DFT results

PmInSnBr₆ (P3̄1c, No. 163); HSE (remark: 4f levels left out); theoretical band gap: 3.30 eV
RhPd₅Sn₂ (Pbam, No. 55); r²SCAN; unscreened intraband plasma energy: 2.81 eV; lowest of the three principal unscreened plasma energies: 2.74 eV; plasmonic figure of merit −ε′/ε″ at 633 nm: 0.38; total solar absorptance of an opaque surface: 36 %; visible light transmittance of a 10 nm film: 16 %; hyperbolic spectral bandwidth Δ(ħω): 0.00 eV
CsTaMoO₆ (Imma, No. 74); r²SCAN; Bader volume averaged over Cs sites: 36.5 Å3; Bader volume averaged over Ta sites: 9.0 Å3; Bader volume averaged over Mo sites: 8.4 Å3; Bader volume averaged over O sites: 14.4 Å3
Sr2AuZnSn2 (P-6m2); r²SCAN; stiffness coefficient c11: 103 GPa; stiffness coefficient c12: 45.0 GPa; stiffness coefficient c13: 27.6 GPa; stiffness coefficient c33: 46.4 GPa; stiffness coefficient c44: 24.6 GPa